Computed values

[r2SCAN meta-GGA] CsSrF3 (Pm-3m), Cl substituting for F, 1 in 21: substitution energy = 1.96 eV
[r2SCAN+SOC] AlB2-type B₂Mg (P6/mmm, #191), F_{B} center, 1/48 substitution: substitution energy = -1.62 eV
[MS-B86bl] triclinic O₂Si (P1, #1), Nb_{Si} center (site 2 of 4), 1/16 substitution (remark: doubtful: it includes the strain energy of another functional's geometry): substitution energy = 2.36 eV
[DFT (PBEsol)] chalcopyrite AlCuSe₂, Li_{Al} center, 1/8 substitution: substitution energy = 0.67 eV